DFT results

crystal, symmetry, system, theory, remark, magnetic moment [μB per atom], experiment
Cr3Se2Te2, C2/m, FM ordering, OFR2, -, 1.43, -
HHoS, P-6m2, -, BEEF-vdW, -, 1.30, -
CoLaZn3, Pm-3m, P = 15 GPa, GGA-PBEsol, -, 0.00, -
CoIr2Pt, P4mm, moments aligned ↑↑↓↓, rVV10, -, 0.00, -
La2NiO6V, R-3, -, HSE06, -, 0.10, -
CuFeGa2, P4/mmm, -, LDA, doubtful: it relaxed to a cell whose proportions differ from the given one's by over 8%, 0.00, -
Co3Fe2Re3, Pm, -, SOGGA, -, 0.00, -
UMo6S8, R-3, +1% biaxial strain in the (10-10) plane, GGA-PBEsol, -, 0.13, -
BrLaNiO6, P312, magnetic ordering: UUD, HSE06, -, 0.07, -
Fe2Pd9Cu, P4/mmm, -, mTASK, -, 0.84, -
L12 TiCo3, Pm-3m, +3% biaxial strain in the (110) plane, WC, -, 0.68, -
EuGeLi2S4, I-42m, -0.75% equibiaxial strain in (100), M05-2X, -, 0.88, -
CoNa2Se4Sn, I-4, -, GGA-PBEsol, -, 0.00, -
BaCaMnO4, I4mm, "+1.5% strain along the [001] axis, no transverse cell relaxation", r2SCAN-L, -, 0.00, -
AlC3Cr2Ta2, P63/mmc, -, LDA, -, 0.07, -
Hf2O8TiV, C222, +2% equibiaxial strain in (100), r²SCAN, -, 0.08, -
As2CoZr2, P63/mmc, -, GGA-PBEsol, -, 0.11, -
AgCo2Cu2, I4mm, -, GGA-PBEsol, -, 0.61, -
CoPd3, R-3m, -, HSE06, -, 0.74, CoPd3 (phase not stated): saturation moment per atom 0.84 μB
Al2Co3, P4/mmm, -, GGA-PBEsol, -, 0.40, -
AgMnTe2, R3m, -, SCAN, not the ground state, 1.00, -
CoFe4Ni15, P4/mmm, P = 12 GPa, r2SCAN+rVV10, -, 1.24, -
AuCo9Sn2, P-3m1, -, GGA-PBEsol, -, 1.04, -
Cu2NiO4Sn, P2/m, parallel spins, HSEsol, -, 0.25, -
O3PbV, P21/m, AFM stacking of FM (010) layers, TM, -, 0.00, -
IrCuO4, Cmmm, -, revTPSS, -, 0.16, -
Cs2MnF4 (cesium tetrafluoromanganate(II)), I4/mmm, -, r²SCAN, -, 0.71, -
B2O6RbV, Pmn21, -, PBE+U, -, 0.00, -
Pu4LaCo3, I4/mcm, -, PBEsol+SOC, -, 2.19, -
GdPd2Si2, I4/mmm, "-4.5% strain along the [001] axis, no transverse cell relaxation", optPBE-vdW, -, 1.41, -
Al4Co2Mn, R-3m, -, GGA-PBEsol, -, 0.44, -
Co2FeRh, C2/m, -, v2-sregTM, -, 1.73, -